Calculated properties

1. wurtzite Al$_{0.67}$Sc$_{0.33}$N(0001) film sandwiched between two Al(111) electrodes under short-circuit boundary conditions, monodomain layer 8 cation planes thick, lower-fraction cation ordered into zigzag chains, abrupt junctions, fcc Al strained to be commensurate with the layer, plane index rising toward the interface P points to: r2SCAN+rVV10 (remark: not checked against measurements; an electrode reconstructed) g(E$_F$) for cation layer 7 0.0083 per eV per cation, g(E$_F$) for cation layer 8 0.067 per eV per cation